Simulation summary

GGA-PBE run on MnHf(BO3)2 (R-3, #148) finished: density = 5.52 g/cm³, energy above competing phases = 13 meV/atom, cohesive energy = 6.66 eV/atom
r²SCAN+rVV10 run on K3NaPt2As4 (P-1, #2) finished: density = 6.20 g/cm³, energy above competing phases = 37 meV/atom, cohesive energy = 3.41 eV/atom
r²SCAN run on NiBe3 (P63/mmc, #194), NSP calculation finished: density = 4.26 g/cm³, cohesive energy = 4.29 eV/atom, states at Fermi level = 0.29 per eV per atom
GGA-PBE run on I (P41212) finished: density = 4.07 g/cm³, energy above competing phases = -11 meV/atom, cohesive energy = 1.32 eV/atom; vs experiment: I (Cmce): cohesive energy = 1.107 eV per atom (enthalpy of atomization); I (I2 molecular solid, Cmce): density = 4.93 g/cm³ (298 K)
r²SCAN+U run on copper pyrovanadate (Fdd2, #43) finished: density = 4.03 g/cm³, energy above competing phases = 7 meV/atom; vs experiment: density = 3.969 g/cm³ (α, single crystal, measured density)
r²SCAN run on LiCoGaH5 (P21/m, #11) finished: density = 3.40 g/cm³, cohesive energy = 2.74 eV/atom
r²SCAN run on barium hydride iodide (P4/nmm, #129) finished: density = 5.01 g/cm³, energy above competing phases = -45 meV/atom, cohesive energy = 3.32 eV/atom; vs experiment: density = 4.8 g/cm³ (PbClF type, 298 K)
r²SCAN run on NaPtAs (P63/mcm, #193) finished: density = 7.50 g/cm³, cohesive energy = 3.76 eV/atom, states at Fermi level = 0.34 per eV per atom
r²SCAN run on Sc3Hg4C (R-3, #148) finished: density = 9.45 g/cm³, energy above competing phases = 123 meV/atom, cohesive energy = 2.99 eV/atom, states at Fermi level = 0.67 per eV per atom
r²SCAN+D4 run on Sb(ClO2)Cl2 (C2/c) finished: density = 2.83 g/cm³, energy above competing phases = 346 meV/atom
r²SCAN run on LiYbO2 (I41/amd) finished: density = 7.35 g/cm³, energy above competing phases = 15 meV/atom, cohesive energy = 5.23 eV/atom
r²SCAN+rVV10 run on NaMg2InTe4 (Pmn21, #31) finished: density = 4.07 g/cm³, cohesive energy = 3.03 eV/atom
r²SCAN run on CaC2 (Immm) finished: density = 2.11 g/cm³, cohesive energy = 5.77 eV/atom; vs experiment: CaC2 (I4/mmm): density = 2.222 g/cm³ (given as relative density)
GGA-PBE run on Ca2Be2TiN4 (P21/m, #11) finished: density = 3.12 g/cm³, energy above competing phases = 80 meV/atom, cohesive energy = 5.33 eV/atom
GGA-PBE run on TiW2B4 (Immm, #71), NSP calculation finished: density = 11.29 g/cm³, cohesive energy = 7.39 eV/atom, states at Fermi level = 0.33 per eV per atom
r²SCAN run on L21 Ni2MnAl finished: density = 6.91 g/cm³, energy above competing phases = -16 meV/atom, cohesive energy = 4.53 eV/atom, states at Fermi level = 0.77 per eV per atom
r²SCAN+rVV10 run on CaCdBi2 (I4/mmm, #139) finished: density = 8.22 g/cm³, energy above competing phases = 5 meV/atom, cohesive energy = 2.67 eV/atom, states at Fermi level = 0.21 per eV per atom
r²SCAN+rVV10 run on UNI2 (Immm, #71) finished: density = 6.48 g/cm³, cohesive energy = 4.57 eV/atom
r²SCAN run on Rb2BaW2O8 (R-3m, #166) finished: density = 5.59 g/cm³, energy above competing phases = -1 meV/atom, cohesive energy = 5.85 eV/atom
r²SCAN run on Zr3Be5Zn (P-6m2, #187) finished: density = 4.98 g/cm³, energy above competing phases = 48 meV/atom, cohesive energy = 4.37 eV/atom, states at Fermi level = 0.57 per eV per atom
r²SCAN+U run on NaNiTc2O6 (C2/m) finished: density = 4.79 g/cm³, energy above competing phases = 115 meV/atom
r²SCAN+rVV10 run on CrVO4-type titanium(III) phosphate (Cmcm, #63) finished: density = 3.61 g/cm³, energy above competing phases = 16 meV/atom, cohesive energy = 6.14 eV/atom
r²SCAN+D4 run on tellurium dioxide (Pnma, #62) finished: density = 6.15 g/cm³, energy above competing phases = 71 meV/atom; vs experiment: TeO2 (tetragonal 422, P41212): density = 5990 kg/m³
GGA-PBEsol run on NaFeS2 (I-42d, #122) finished: density = 2.72 g/cm³